{"formula": "bare diamond(100), with symmetric dimers (2×1)", "case": "C atom (in CH3O; bonded to 3 H and O) of reacted MeOH (split into CH3O (on C) and H (on C)), coverage 0.99 per nm²", "xc": "HSE06 ΔSCF on r2SCAN+rVV10 geometries", "remark": "not checked against measurements; other products may be lower", "core-level C 1s binding-energy shift (relative to C bonded to 3 H and O in gaseous MeOH) [eV]": -0.83}
{"formula": "bare m-HfO2(-111) surface", "case": "C atom (in C6H18N3Sn; bonded to 3 H and N; C-N 1.45 Å) of the adsorbed product of the step Sn(NMe2)4 → Sn(NMe2)3* + NMe2*, adsorption density 0.76 nm⁻²", "xc": "r2SCAN ΔSCF on r2SCAN+rVV10 geometries", "remark": "not checked against measurements; the product may have lower forms", "core-level C 1s binding-energy shift (relative to C bonded to 3 H and N in gaseous Sn(NMe2)4) [eV]": -0.29, "initial-state part of the C 1s shift (relative to C bonded to 3 H and N in gaseous Sn(NMe2)4) [eV]": 0.68, "final-state (screening) part of the C 1s shift (relative to C bonded to 3 H and N in gaseous Sn(NMe2)4) [eV]": -0.97}
{"formula": "dehydrated a-SiO2 (strained, exposed Si sites, 1.4 free OH nm⁻²)", "case": "C atom (bonded to 3 H and Hf, and to Si of the surface) of intact adsorbed HfCp2Me2, adsorption density 0.69 nm⁻²", "xc": "r2SCAN ΔSCF on r2SCAN+rVV10 geometries", "remark": "not checked against measurements; one small patch, and a learned potential made the glass; the surface is metastable, as it has a lower form; partly dissociated, with a bond stretched by over 18%; at best metastable, as a reacted form is lower", "core-level C 1s binding-energy shift (relative to C bonded to 3 H and Hf in gaseous HfCp2Me2) [eV]": 2.59, "initial-state part of the C 1s shift (relative to C bonded to 3 H and Hf in gaseous HfCp2Me2) [eV]": 3.26, "final-state (screening) part of the C 1s shift (relative to C bonded to 3 H and Hf in gaseous HfCp2Me2) [eV]": -0.67}
{"formula": "SiO2/4H-SiC(11-20) interface", "case": "C atom (bonded to 1 H at 1.09 Å and 3 Si at 1.86 Å; bonded to the added H; 2.2 Å into the 4H-SiC from the interface) at a Si vacancy with added 2 H (charge -2; 2.2 Å into the 4H-SiC from the interface) in a stack", "xc": "r2SCAN ΔSCF on HSE06 geometries", "remark": "atoms' shifts narrowly missed their lab check; one small model of the interface", "core-level C 1s binding-energy shift (relative to the same atom without the defect) [eV]": -1.14}
{"formula": "clean Mo(110)", "case": "C atom (bonded to 3 H and N; one of 6 alike) of intact adsorbed Al(NMe2)3, adsorption density 0.89 nm⁻²", "xc": "r2SCAN ΔSCF on r2SCAN+rVV10 geometries", "remark": "not checked against measurements", "core-level C 1s binding-energy shift (relative to C bonded to 3 H and N in gaseous Al(NMe2)3, after adding the adsorbate-free surface's work function) [eV]": -0.73, "initial-state part of the C 1s shift (relative to C bonded to 3 H and N in gaseous Al(NMe2)3, after adding the adsorbate-free surface's work function) [eV]": 1.61, "final-state (screening) part of the C 1s shift (relative to C bonded to 3 H and N in gaseous Al(NMe2)3, after adding the adsorbate-free surface's work function) [eV]": -2.34}
{"formula": "non-crystalline Al2O3 carrying 7.2 OH per nm² of surface", "case": "C atom (bonded to 3 H and C; one of 8 alike) of intact adsorbed Hf(NEt2)4, adsorption density 0.45 nm⁻²", "xc": "r2SCAN ΔSCF on r2SCAN+rVV10 geometries", "remark": "not checked against measurements; one small patch, and a learned potential made the glass; the surface is metastable, as it has a lower form; at best metastable, as a reacted form is lower", "core-level C 1s binding-energy shift (relative to C bonded to 3 H and C in gaseous Hf(NEt2)4) [eV]": -0.90, "initial-state part of the C 1s shift (relative to C bonded to 3 H and C in gaseous Hf(NEt2)4) [eV]": -0.26, "final-state (screening) part of the C 1s shift (relative to C bonded to 3 H and C in gaseous Hf(NEt2)4) [eV]": -0.64}
{"formula": "GaN(10-10) with one NH2 on each surface Ga atom and one H on each surface N atom", "case": "C atom (in C5H7O2, which has no bond to the surface; bonded to H and 2 C) of reacted acetylacetone (enol) (split into C5H7O2 (with no bond to the surface) and H (on N)), adsorption density 1.01 nm⁻²", "xc": "r2SCAN ΔSCF on r2SCAN+rVV10 geometries", "remark": "not checked against measurements; other products may be lower", "core-level C 1s binding-energy shift (relative to C bonded to H and 2 C in gaseous Hacac) [eV]": -2.09, "initial-state part of the C 1s shift (relative to C bonded to H and 2 C in gaseous Hacac) [eV]": -0.77, "final-state (screening) part of the C 1s shift (relative to C bonded to H and 2 C in gaseous Hacac) [eV]": -1.32}
{"formula": "hydroxylated hexagonal La2O3(0001) with a surface OH concentration of 10.0 × 10¹⁴ cm⁻²", "case": "C atom (in C2H3O2; bonded to 2 O and C) of the adsorbed product of the step OH* + AcOH → OAc* + H2O, adsorption density 0.83 nm⁻²", "xc": "PBEsol ΔSCF on r2SCAN+rVV10 geometries", "remark": "not checked against measurements; one of several forms of this termination; the surface is metastable, as it has a lower form; the product may have lower forms; a little less sure, as it converged slowly", "core-level C 1s binding-energy shift (relative to C bonded to 2 O and C in gaseous AcOH) [eV]": -2.67}
{"formula": "bare NiAl(110)", "case": "C atom (in a molecule with no bond to the surface; bonded to 3 H and N; C-N 1.45 Å; one of 2 alike) of intact adsorbed Ta(NMe2)5, coverage 1.08 per nm²", "xc": "r2SCAN ΔSCF on r2SCAN+rVV10 geometries", "remark": "not checked against measurements; the hole is probably overscreened in this small cell; a charge-transfer final state, so the main line may lie higher", "core-level C 1s binding-energy shift (relative to C bonded to 3 H and N in gaseous Ta(NMe2)5, after adding the adsorbate-free surface's work function) [eV]": 0.71, "final-state (screening) part of the C 1s shift (relative to C bonded to 3 H and N in gaseous Ta(NMe2)5, after adding the adsorbate-free surface's work function) [eV]": -0.38}
{"formula": "AlN(10-10), with one NH2 on each top Al and one H on each top N", "case": "C atom (in C9H24HfN3; bonded to 3 H and N; one of 3 alike) of the adsorbed product of the step N-H* + Hf(NEtMe)4 → N-Hf(NEtMe)3* + HNEtMe, coverage 1.08 per nm²", "xc": "HSE06 ΔSCF on r2SCAN+rVV10 geometries", "remark": "not checked against measurements; the product may have lower forms", "core-level C 1s binding-energy shift (relative to C bonded to 3 H and N in gaseous Hf(NEtMe)4, a mean over 4 such atoms) [eV]": -1.58}
{"formula": "adsorbate-free β-Si3N4(0001)", "case": "C atom (bonded to 3 H and Si; one of 3 alike) of intact adsorbed SiMe4, adsorption density 0.67 nm⁻²", "xc": "PBEsol ΔSCF on r2SCAN+rVV10 geometries", "remark": "not checked against measurements; the surface is metastable, as it has a lower form; at best metastable, as a reacted form is lower", "core-level C 1s binding-energy shift (relative to C bonded to 3 H and Si in gaseous SiMe4) [eV]": 0.41}
{"formula": "clean TiN(100)", "case": "C atom (in C10H24N3W; bonded to 3 H and C; one of 6 alike) of the adsorbed product of the step W(NtBu)2(NMe2)2 → W(NtBu)2(NMe2)* + NMe2*, adsorption density 0.86 nm⁻²", "xc": "RPBE ΔSCF on r2SCAN+rVV10 geometries", "remark": "not checked against measurements; the product may have lower forms; the hole is probably overscreened in this small cell", "core-level C 1s binding-energy shift (relative to C bonded to 3 H and C in gaseous W(NtBu)2(NMe2)2, after adding the adsorbate-free surface's work function) [eV]": -1.67}
{"formula": "hydroxylated m-ZrO2(-111) at a bridging OH coverage of 4.5 nm⁻²", "case": "C atom (bonded to H and 3 F) of intact adsorbed CHF3, adsorption density 0.75 nm⁻²", "xc": "PBEsol ΔSCF on r2SCAN+rVV10 geometries", "remark": "not checked against measurements; less sure, as electrons probably drifted into a level that the hole pulls down", "core-level C 1s binding-energy shift (relative to C bonded to H and 3 F in gaseous CHF3) [eV]": -1.59}
{"formula": "Ru(0001), with a quarter layer of O in hcp hollows (2×2)", "case": "C atom (in C8H20N2Si; bonded to 3 H and C; C-C 1.53 Å; one of 5 alike) of reacted SiH2(NHtBu)2 (split into C8H20N2Si (on O and Ru) and 2 × H (on Ru)), coverage 0.57 per nm²", "xc": "RPBE ΔSCF on r2SCAN+rVV10 geometries", "remark": "not checked against measurements; other products may be lower", "core-level C 1s binding-energy shift (relative to C bonded to 3 H and C in gaseous SiH2(NHtBu)2, after adding the adsorbate-free surface's work function) [eV]": -0.50}
{"formula": "bare β-Ga2O3(010)", "case": "C atom (in CH3AlCl; bonded to 3 H and Al) of reacted AlMe2Cl (split into CH3AlCl (on Ga and O) and CH3 (on Ga)), coverage 0.73 per nm²", "xc": "HSE06 ΔSCF on r2SCAN+rVV10 geometries", "remark": "not checked against measurements; the surface is metastable, as it has a lower form; other products may be lower", "core-level C 1s binding-energy shift (relative to C bonded to 3 H and Al in gaseous AlMe2Cl) [eV]": -0.60}
{"formula": "GaAs(110) with one OH on each surface Ga atom and one H on each surface As atom", "case": "C atom (in C6H18HfN3; bonded to 3 H and N; one of 6 alike) of the adsorbed product of the step O-H* + Hf(NMe2)4 → O-Hf(NMe2)3* + HNMe2, adsorption density 0.74 nm⁻²", "xc": "HSE06 ΔSCF on r2SCAN+rVV10 geometries", "remark": "not checked against measurements; the surface is metastable, as it has a lower form; the product may have lower forms", "core-level C 1s binding-energy shift (relative to C bonded to 3 H and N in gaseous Hf(NMe2)4, a mean over 8 such atoms) [eV]": -0.81}
{"formula": "clean Cu(111)", "case": "C atom (bonded to H, O and 2 C) of intact adsorbed AlMe2(OiPr), adsorption density 0.67 nm⁻²", "xc": "PBEsol ΔSCF on r2SCAN+rVV10 geometries", "remark": "not checked against measurements", "core-level C 1s binding-energy shift (relative to C bonded to H, O and 2 C in gaseous AlMe2(OiPr), after adding the adsorbate-free surface's work function) [eV]": -0.91}
{"formula": "clean W(110)", "case": "C atom (in C2H6N; bonded to 3 H and N; one of 4 alike) of the adsorbed product of the step Ti(NMe2)3* → Ti(NMe2)2* + NMe2* (earlier: Ti(NMe2)4 dissociates at its bond to NMe2), adsorption density 0.88 nm⁻²", "xc": "RPBE ΔSCF on r2SCAN+rVV10 geometries", "remark": "not checked against measurements; the product may have lower forms", "core-level C 1s binding-energy shift (relative to C bonded to 3 H and N in gaseous Ti(NMe2)4, a mean over 8 such atoms, after adding the adsorbate-free surface's work function) [eV]": -0.71}
{"formula": "hydroxylated bixbyite In2O3(111) substrate with 3.4 × 10¹⁴ bridging OH groups/cm²", "case": "C atom (in C2H3O2; bonded to 3 H and C) of the adsorbed product of the step OH* + AcOH → OAc* + H2O, adsorption density 0.56 nm⁻²", "xc": "PBEsol ΔSCF on r2SCAN+rVV10 geometries", "remark": "not checked against measurements; the product may have lower forms", "core-level C 1s binding-energy shift (relative to C bonded to 3 H and C in gaseous AcOH) [eV]": -1.74}
{"formula": "OH-terminated anatase TiO2(001) (4.7 terminal OH nm⁻²)", "case": "C atom (bonded to 2 H and 2 C) of intact adsorbed EtCOOH, adsorption density 0.78 nm⁻²", "xc": "PBEsol ΔSCF on r2SCAN+rVV10 geometries", "remark": "not checked against measurements; the real surface's full reconstruction is left out", "core-level C 1s binding-energy shift (relative to C bonded to 2 H and 2 C in gaseous EtCOOH) [eV]": -0.59}
{"formula": "4H-SiC", "case": "Ir at the Si position (IrSi), 4H polytype, charge +1, on the Si site with 4 C at 1.88 to 1.89 Å, atom: C with 3 Si at 1.90 Å and 1 Ir at 1.98 Å, 2.0 Å from the defect", "xc": "r2SCAN ΔSCF", "remark": "such values missed their lab check", "core-level C 1s binding-energy shift (relative to the same site in the perfect crystal) [eV]": 0.96, "core-level C 1s binding-energy shift (relative to the mean over C's sites in the perfect crystal) [eV]": 0.94, "initial-state part of the C 1s shift (relative to the same site in the perfect crystal) [eV]": 1.32, "final-state (screening) part of the C 1s shift (relative to the same site in the perfect crystal) [eV]": -0.36}
{"formula": "(2×2)-O_fcc/Ir(111) at θ_O = 0.25", "case": "C atom (bonded to 3 H and Si; one of 3 alike) of intact adsorbed SiMe3(NMe2), adsorption density 0.98 nm⁻²", "xc": "RPBE ΔSCF on r2SCAN+rVV10 geometries", "remark": "not checked against measurements; at best metastable, as a reacted form is lower", "core-level C 1s binding-energy shift (relative to C bonded to 3 H and Si in gaseous SiMe3(NMe2), after adding the adsorbate-free surface's work function) [eV]": -0.25}
{"formula": "clean Pt(111)", "case": "C atom (in C6H5CoO; bonded to H, 2 C and Co; one of 5 alike) of the adsorbed product of the step CoCp(CO)2 → Co(C5H5)(CO)* + CO*, adsorption density 0.94 nm⁻²", "xc": "RPBE ΔSCF on r2SCAN+rVV10 geometries", "remark": "not checked against measurements; not fully relaxed in its magnetic state; the product may have lower forms", "core-level C 1s binding-energy shift (relative to C bonded to H, 2 C and Co in gaseous CoCp(CO)2, after adding the adsorbate-free surface's work function) [eV]": -1.19}
{"formula": "gaseous ethylene glycol", "case": "C atom (bonded to 2 H, O and C; one of 2 alike), gas phase, single molecule", "xc": "all-electron r2SCAN ΔSCF on r2SCAN+rVV10 geometries", "core-level C 1s binding-energy shift (relative to C bonded to 4 H in gaseous CH4) [eV]": 1.43}
{"formula": "clean MgO(100)", "case": "C atom (bonded to 3 H and N; one of 2 alike) of intact adsorbed SiH3(NMe2), adsorption density 0.71 nm⁻²", "xc": "r2SCAN ΔSCF on r2SCAN+rVV10 geometries", "remark": "not checked against measurements", "core-level C 1s binding-energy shift (relative to C bonded to 3 H and N in gaseous SiH3(NMe2)) [eV]": -1.53, "initial-state part of the C 1s shift (relative to C bonded to 3 H and N in gaseous SiH3(NMe2)) [eV]": -0.47, "final-state (screening) part of the C 1s shift (relative to C bonded to 3 H and N in gaseous SiH3(NMe2)) [eV]": -1.06}
{"formula": "Si0.5Ge0.5(100)-p(2×2) (clean, asymmetric-dimer model)", "case": "C atom (bonded to 3 H and Si; one of 2 alike) of intact adsorbed SiMe2(NMe2)2, adsorption density 0.82 nm⁻²", "xc": "PBEsol ΔSCF on r2SCAN+rVV10 geometries", "remark": "not checked against measurements; one random arrangement of the alloy; at best metastable, as a reacted form is lower", "core-level C 1s binding-energy shift (relative to C bonded to 3 H and Si in gaseous SiMe2(NMe2)2) [eV]": -0.21}
{"formula": "fluorinated wurtzite ZnO(10-10) with 11.9 F per nm²", "case": "C atom (bonded to 2 H, C and S) of intact adsorbed EtSH, adsorption density 0.75 nm⁻²", "xc": "PBEsol ΔSCF on r2SCAN+rVV10 geometries", "remark": "not checked against measurements; the surface is metastable, as it has a lower form; a bond of the surface opens", "core-level C 1s binding-energy shift (relative to C bonded to 2 H, C and S in gaseous EtSH) [eV]": 0.63}
{"formula": "bare Si(111), with adatoms and rest atoms (2×2)", "case": "C atom (in C5H7O2; bonded to 3 H and C; one of 2 alike) of reacted acetylacetone (enol) (split into C5H7O2 (on Si) and H (on Si)), coverage 0.65 per nm²", "xc": "r2SCAN ΔSCF on r2SCAN+rVV10 geometries", "remark": "not checked against measurements; the real surface's full reconstruction is left out; other products may be lower; less sure, as electrons probably drifted into a level that the hole pulls down", "core-level C 1s binding-energy shift (relative to C bonded to 3 H and C in gaseous Hacac, a mean over 2 such atoms) [eV]": -0.85, "final-state (screening) part of the C 1s shift (relative to C bonded to 3 H and C in gaseous Hacac, a mean over 2 such atoms) [eV]": -2.02}
{"formula": "bare Rh(111)", "case": "C atom (bonded to H, 2 C and Ru; C-C 1.41 to 1.43 Å, C-Ru 2.27 Å; one of 5 alike) of intact adsorbed RuCp2, coverage 1.01 per nm²", "xc": "PBEsol ΔSCF on r2SCAN+rVV10 geometries", "remark": "not checked against measurements; partly dissociated, with a bond stretched by over 18%; at best metastable, as a reacted form is lower", "core-level C 1s binding-energy shift (relative to C bonded to H, 2 C and Ru in gaseous RuCp2, after adding the adsorbate-free surface's work function) [eV]": -0.39}